Calculated properties

HSE06+D3(BJ) gives an O vacancy near the interface of amorphous HfO2 on monolayer WS2 (6.1 Å into the amorphous HfO2 from interface 2, at a site bonded to 3 Hf) (remark: one site in one model; one charge is only metastable; this method missed its lab check) a Fermi level at the +1/0 charge-state crossover, relative to the monolayer WS2 VBM of 2.63 eV, a thermodynamic (+1/0) charge-state transition level below the CB minimum of single-layer WS2 of -0.56 eV, a (+1/0) charge transition level above the a-HfO2 VBM of 3.93 eV and an E_c − E(+1/0), amorphous HfO2 of 1.62 eV.